DFT results

* NaPtO6I in P312: TM formation energy from the elements -0.83 eV atom⁻¹
* Ti3Co2NiSi3 in Amm2: MACE-MPA-0 (machine-learned potential) Voigt–Reuss–Hill shear modulus 82.32 GPa, modulus of elasticity (Hill average) 214.9 GPa, ν (Hill average) 0.305, aggregate compressional wave velocity VP 7.167 km/s, shear sound speed (polycrystalline) 3.793 km/s, elastic Debye temperature θD 536.3 K